Simulation summary

Formula; Symmetry; Case; Theory; Remark; Result
Si; -; complex of substitutional B and substitutional Te, charge 0, spin 1/2, about Cs symmetry, nucleus: Si with 4 Si at 2.35 to 2.36 Å, 5.78 Å from the atom with the most spin, mean of 4 alike; PBEsol on HSE06 geometries; "the cell is far too small for this state; sensitive to the k-mesh"; net spin on the atom (in its Voronoi cell) 0.005 electrons
Hf1 O4 Zr1; Pc; complex of Hf-site Si and H at an interstitial site, polar orthorhombic phase, Hf and Zr in alternate (001) planes, charge 0, spin 1/2, about C1 symmetry, nucleus: Hf with 7 O at 2.09 to 2.28 Å, 3.17 Å from the atom with the most spin; PBEsol on HSE06 geometries; this charge is never the stable one; net spin on the atom (in its Voronoi cell) 0.004 electrons
4H-SiC; -; complex of Si-site Ga and a C self-interstitial, 4H polytype, charge 0, spin 1/2, on the quasi-cubic site of Si, about Cs symmetry, nucleus: C with 4 Si at 1.88 to 1.91 Å, 2.72 Å from the atom with the most spin, mean of 2 alike; r2SCAN on HSE06 geometries; -; net spin on the atom (in its Voronoi cell) 0.047 electrons
As1 Ga1; -; Ga-site vanadium, charge -1, spin 3/2, about C3v symmetry, nucleus: Ga with 4 As at 2.44 to 2.47 Å, 3.98 Å from the atom with the most spin, mean of 6 alike; HSE; -; "net spin on the atom (in its Voronoi cell) 0.009 electrons; net s spin on the atom (in its PAW sphere) 0.005 electrons; net p spin on the atom (in its PAW sphere) 0.005 electrons; net d spin on the atom (in its PAW sphere) -0.001 electrons"
diamond (C); -; complex of substitutional Be and substitutional Sn, charge +1, spin 1/2, about Cs symmetry, nucleus: Sn with 6 C at 1.97 to 2.28 Å and 1 Be at 2.08 Å, part of the defect, 2.0 Å from the atom with the most spin; DD-PBE0 on HSE06 geometries; -; net spin on the atom (in its Voronoi cell) 0.022 electrons
antiferrodistortive SrTiO₃; -; Ti-site Co, charge -1, spin 2, about C1 symmetry, nucleus: Ti with 6 O at 1.87 to 2.04 Å, 3.88 Å from the atom with the most spin; HSE; "the ground state is unsure; some of the distortion may be the host's own"; "net spin on the atom (in its Voronoi cell) 0.012 electrons; net s spin on the atom (in its PAW sphere) 0.002 electrons; net p spin on the atom (in its PAW sphere) 0.003 electrons; net d spin on the atom (in its PAW sphere) 0.012 electrons"
alpha-quartz SiO₂; -; Si-site Cd, charge +2, spin 2, about C2 symmetry, nucleus: Si with 4 O at 1.60 to 1.63 Å, 3.44 Å from the atom with the most spin, mean of 2 alike; DD-PBE0 on HSE06 geometries; "a lower, rearranged state exists; the ground state is unsure"; net spin on the atom (in its Voronoi cell) -0.001 electrons
Ga1 N1; -; complex of Ga-site Mn and N-site P, charge +1, spin 3/2, about Cs symmetry, nucleus: Mn with 3 N at 1.88 to 1.89 Å and 1 P at 2.21 Å, part of the defect and with the most spin; HSE; -; "net spin on the atom (in its Voronoi cell) 3.176 electrons; net s spin on the atom (in its PAW sphere) 0.026 electrons; net p spin on the atom (in its PAW sphere) 0.028 electrons; net d spin on the atom (in its PAW sphere) 3.065 electrons"